Computed values

Task: estimate the PBEsol ΔSCF on r2SCAN+rVV10 geometries result for an O atom (in C5HF6O2; bonded to C, and to Zn of the surface) of reacted hexafluoroacetylacetone (enol) (split into C5HF6O2 (on Zn) and H (on O)) on hydroxylated wurtzite ZnO(10-10) bearing terminal OH, bridging OH and H₂O at 3.0, 3.0 and 3.0 per nm² respectively (coverage = 0.75/nm2) (remark: its lab check passed, but had no case like this; other products may be lower).
Answer: O 1s BE (vs. E_vac of the adsorbate-free surface, one-point calibration to experiment) 536.56 eV and O 1s relative binding energy (substrate line set to zero) 1.52 eV

Q: What does r2SCAN ΔSCF on r2SCAN+rVV10 geometries give for a surface O atom (bonded to 2 Hf, and to Zn of the adsorbate; level with the adsorbate-free surface's top heavy atom; one of 2 alike) beside intact adsorbed ZnEt2 on clean (001)-oriented monoclinic HfO₂ surface (coverage = 0.95/nm2) (remark: its lab check passed, but had no case like this; the surface is metastable, as it has a lower form)?
A: The O 1s BE (vs. E_vac of the adsorbate-free surface, one-point calibration to experiment) is 535.36 eV, the O 1s relative binding energy (substrate line set to zero) is -0.68 eV, the initial-state part of BE(O 1s) − BE(substrate O 1s) is -0.64 eV and the relaxation contribution to the O 1s chemical shift with respect to the substrate peak is -0.04 eV.

Task: estimate the PBEsol ΔSCF on r2SCAN+rVV10 geometries result for an O atom (in C2H7O2Si; bonded to H and Si; donating an H bond to O) of the adsorbed product of the step O-SiMe(OMe)2* + H2O → O-SiMe(OH)(OMe)* + MeOH (earlier: SiMe(OMe)3 binds at O-H and loses OMe as MeOH) on amorphous SiO₂ surface with OH at an areal density of 4.1 nm⁻² (coverage = 0.69/nm2) (remark: its lab check passed, but had no case like this; one small patch, and a learned potential made the glass; the surface is metastable, as it has a lower form; the product may have lower forms).
Answer: O 1s BE (vs. E_vac of the adsorbate-free surface, one-point calibration to experiment) 537.89 eV and O 1s relative binding energy (substrate line set to zero) -0.27 eV